* Ti on Si's site near the interface of nitrided SiO2 on the polar faces of 4H-SiC, 3.1 Å from interface 1 into the 4H-SiC, Si-face (0001) 4H-SiC in contact with nitrided SiO2: r²SCAN (remark: one site in one model; shallow levels aren't counted) most stable defect charge state at the valence-band edge of 4H-SiC 0.00 e, q(E_F = E_C), 4H-SiC -1 e